Computed values

compound & space group & theory & result \\
\hline
orthorhombic CrSr3N4 & Pmn2_1 & r2SCAN shifted to the HSE06 gap & long-wavelength limit of the optical refractive index n∞ 2.36; optical permittivity ε_opt 5.59; index of refraction at 589 nm 2.58; optical anisotropy Δn in the long-wavelength limit 0.091; Δn at 589 nm 0.128; absorption threshold for vertical transitions at α = 1 μm⁻¹ 2.68 eV \\
Bi2TeSCl2 & P3m1 & r2SCAN shifted to the HSE06 gap + spin-orbit coupling & long-wavelength limit of the optical refractive index n∞ 3.08; optical permittivity ε_opt 9.48; index of refraction at 589 nm 3.31; optical anisotropy Δn in the long-wavelength limit 0.504; Δn at 589 nm 0.492; absorption threshold for vertical transitions at α = 1 μm⁻¹ 0.74 eV \\
CuOsBr6 & C2/m & r2SCAN+rVV10 shifted to the HSE06 gap & long-wavelength limit of the optical refractive index n∞ 2.50; optical permittivity ε_opt 6.26; index of refraction at 589 nm 2.94; optical anisotropy Δn in the long-wavelength limit 0.163; Δn at 589 nm 1.782; absorption threshold for vertical transitions at α = 1 μm⁻¹ 1.67 eV \\
triclinic AuSrF6 & P-1 & r2SCAN shifted to the HSE06 gap & long-wavelength limit of the optical refractive index n∞ 1.86; optical permittivity ε_opt 3.46; index of refraction at 589 nm 2.02; optical anisotropy Δn in the long-wavelength limit 0.295; Δn at 589 nm 0.583; absorption threshold for vertical transitions at α = 1 μm⁻¹ 2.61 eV \\
Li2GeMoN4 & I-4 & r2SCAN shifted to the HSE06 gap & long-wavelength limit of the optical refractive index n∞ 2.41; optical permittivity ε_opt 5.83; index of refraction at 589 nm 2.54; optical anisotropy Δn in the long-wavelength limit 0.082; Δn at 589 nm 0.089; V-number 14 \\
tetragonal Ba2Sb4SiS10 & P4_2/mbc & r2SCAN+rVV10 shifted to the HSE06 gap & long-wavelength limit of the optical refractive index n∞ 2.71; optical permittivity ε_opt 7.32; index of refraction at 589 nm 2.97; optical anisotropy Δn in the long-wavelength limit 0.109; Δn at 589 nm 0.148; absorption threshold for vertical transitions at α = 1 μm⁻¹ 2.60 eV \\
triclinic Ti2PdS6 & P-1 & r2SCAN+rVV10 shifted to the HSE06 gap & long-wavelength limit of the optical refractive index n∞ 3.46; optical permittivity ε_opt 12.0; index of refraction at 589 nm 3.34; optical anisotropy Δn in the long-wavelength limit 0.876; Δn at 589 nm 1.915; absorption threshold for vertical transitions at α = 1 μm⁻¹ 1.27 eV \\
NaI3O8 & P-4 & r2SCAN shifted to the HSE06 gap & long-wavelength limit of the optical refractive index n∞ 1.99; optical permittivity ε_opt 3.96; index of refraction at 589 nm 2.05; optical anisotropy Δn in the long-wavelength limit 0.172; Δn at 589 nm 0.191; V-number 23 \\
orthorhombic Na2GeSiS4 & Pmn2_1 & r2SCAN shifted to the HSE06 gap & long-wavelength limit of the optical refractive index n∞ 2.27; optical permittivity ε_opt 5.13; index of refraction at 589 nm 2.45; optical anisotropy Δn in the long-wavelength limit 0.357; Δn at 589 nm 0.587; V-number 7.4 \\
YZnInS3 & Cmcm & r2SCAN shifted to the HSE06 gap & long-wavelength limit of the optical refractive index n∞ 2.53; optical permittivity ε_opt 6.39; index of refraction at 589 nm 2.72; optical anisotropy Δn in the long-wavelength limit 0.053; Δn at 589 nm 0.064; absorption threshold for vertical transitions at α = 1 μm⁻¹ 2.90 eV \\
monoclinic RhNiSr2O5 & Cc & r2SCAN+U shifted to the HSE06 gap & long-wavelength limit of the optical refractive index n∞ 2.98; optical permittivity ε_opt 8.89; index of refraction at 589 nm 1.65; optical anisotropy Δn in the long-wavelength limit 1.254; Δn at 589 nm 0.697; absorption threshold for vertical transitions at α = 1 μm⁻¹ 1.09 eV \\
cubic Sn12YbNa10 & I-43m & r2SCAN shifted to the HSE06 gap & long-wavelength limit of the optical refractive index n∞ 3.57; optical permittivity ε_opt 12.7; index of refraction at 589 nm 4.33; absorption threshold for vertical transitions at α = 1 μm⁻¹ 1.13 eV; computed absorption onset relative to the band gap 0.07 eV; absorption threshold for vertical transitions at α = 10 μm⁻¹ 1.80 eV \\